DFT results

CaNiPt3O8 (R-3m) (at 300 K) was studied in r2SCAN+U, where its phonon frequency at 50% of cumulative κ_lat (grain size 100 nm) equals 87 1/cm and its phonon frequency at 90% of cumulative κ_lat (grain size 100 nm) equals 227 1/cm.

Within r²SCAN, YCrS3 (Pnma) (at 300 K) is found to have a phonon frequency at 50% of cumulative κ_lat (grain size 100 nm) of 82 1/cm and a phonon frequency at 90% of cumulative κ_lat (grain size 100 nm) of 236 1/cm.

Within r²SCAN, BaPr2CoS5 (I4/mcm) (at 300 K) is found to have a phonon frequency at 50% of cumulative κ_lat (grain size 100 nm) of 50 1/cm and a phonon frequency at 90% of cumulative κ_lat (grain size 100 nm) of 154 1/cm.

Ti2Ni2GaBi (I-42d) (at 600 K) was studied in r²SCAN, where its phonon frequency at 50% of cumulative κ_lat (grain size 100 nm) equals 65 1/cm and its phonon frequency at 90% of cumulative κ_lat (grain size 100 nm) equals 137 1/cm.

Within r2SCAN+rVV10, Th3As4 (I-43d) (at 300 K) is found to have a phonon frequency at 50% of cumulative κ_lat (grain size 100 nm) of 60 1/cm and a phonon frequency at 90% of cumulative κ_lat (grain size 100 nm) of 111 1/cm.

Co5FeS8 (F-43m) (at 600 K) was studied in r²SCAN, where its phonon frequency at 50% of cumulative κ_lat (grain size 100 nm) equals 91 1/cm and its phonon frequency at 90% of cumulative κ_lat (grain size 100 nm) equals 226 1/cm.

Within r2SCAN+rVV10, ZnBeTe2 (Cm) (at 600 K) is found to have a phonon frequency at 50% of cumulative κ_lat (grain size 100 nm) of 60 1/cm and a phonon frequency at 90% of cumulative κ_lat (grain size 100 nm) of 108 1/cm.

CsNi2F6 (Fd-3m) (at 300 K) was studied in r2SCAN+U, where its phonon frequency at 50% of cumulative κ_lat (grain size 100 nm) equals 123 1/cm and its phonon frequency at 90% of cumulative κ_lat (grain size 100 nm) equals 363 1/cm.